Calculated properties

With r2SCAN on HSE06 geometries, we obtain for the N_O–Al_Zr center in monoclinic zirconia in P21/c, #14 (charge -1, spin 1/2, on the O site with 3 Zr at a mean 2.09 Å, about C1 symmetry, nucleus: Zr with 6 O at 2.04 to 2.29 Å and 1 N at 2.20 Å, 2.2 Å from the atom with the most spin) (remark: this charge is never the stable one; the isotropic part is numerically unsure by about 3 MHz; the isotropic part lacks core polarization; in a test radical the isotropic part was over 25% off the all-electron value) a ⁹¹Zr isotropic hyperfine coupling constant of 17.4 MHz.